First-principles data

r2SCAN predicts that ZrTa2C3 [C2/c] has a cell volume per atom of 11.7 Å³/atom. r2SCAN+rVV10 gives Na2LiSb [P63/mmc] a crystallographic density Dx of 2.85 g/cm³, a formation energy with respect to competing phases of 0 meV atom⁻¹ and a cohesive energy (E_coh) of 2.30 eV/atom. r2SCAN+rVV10 gives Cd2SnSiAs4 [I-4] a bulk modulus of 64 GPa. r2SCAN+rVV10 predicts that K2BiTeS [P-1] has a bulk modulus of 14 GPa. r2SCAN+rVV10 gives LiLu2CuSe4 [P2/m] a total magnetic moment per atom of 0.00 μB per atom. HSE06, as a correction to r2SCAN+rVV10 gives a (111) slab of Pb4O3Br2 [Ccce] (against: water) (remark: about 0.4 eV less on a face of like energy) a HSE06 ionization potential of 5.51 eV and an E_vac − EC (HSE06) of 3.28 eV. r2SCAN predicts that Nb11WSi11B [Amm2] has a total magnetic moment per atom of 0.00 μB per atom. the study of a defect (r2SCAN, against HSE06's band edges) predicts that a Ni-on-Cu substitution in K3CuTe2 [R-3c] has an E_form (mid-gap Fermi level, growth conditions favoring the defect) of 0.75 eV. r2SCAN+rVV10 gives Sr2YSe3 [I4/mmm] a formation energy per atom of -2.22 eV/atom. r2SCAN gives YZrNi2 [P21/m] a bulk modulus of 106 GPa. vdW-DF-cx predicts that gallium(II) selenide (GaSe) [P-3m1] has a total magnetic moment per atom of 0.00 μB per atom. r2SCAN+rVV10 gives titanium triselenide (TiSe3) [P21/m] a formation energy per atom of -0.97 eV/atom. r2SCAN predicts that a (100) slab of Fe3Co4Al [Im-3m] has a surface energy σ of 2.94 J/m^2. r2SCAN+U gives calcium-ferrite-type CaCo2O4 a bulk modulus of 216 GPa. r2SCAN gives Si2As2H7 [P-1] a crystallographic density Dx of 1.96 g/cm³, a formation energy with respect to competing phases of 52 meV atom⁻¹ and a cohesive energy (E_coh) of 2.85 eV/atom. r2SCAN gives AgFe2F7 [P-1] a total magnetic moment per atom of 0.00 μB per atom.